Q: What does HSE06 give for the (11-20) surface of Ta2V2CN3 (P3m1) (4.7 Å film)?
A: The D(E) averaged from about 0.2 eV below to about 0.2 eV above EF is 0.191 states/eV per atom.

Q: What does rVV10 give for a sheet of Bi1 Ga1 Ge1 Te4 (C2/m) (1 ML)?
A: The D(E) averaged from about 0.2 eV below to about 0.2 eV above EF is 0.358 states/eV per atom.

Q: What does mBEEF give for hR24-WB3?
A: The D(E) averaged from about 0.2 eV below to about 0.2 eV above EF is 0.087 states/eV per atom.

Q: What does r2SCAN+rVV10 give for NbCoSi (P4/nmm)?
A: The D(E) averaged from about 0.2 eV below to about 0.2 eV above EF is 0.452 states/eV per atom.